Simulation summary

formula  system  theory  remark  mixing energy relative to isostructural Ge2S3Se and Ge2S3Te sheets [meV per atom]
Ge4S6TeSe  sheet  LDA  doubtful: it includes the strain energy of another functional's geometry  -0.840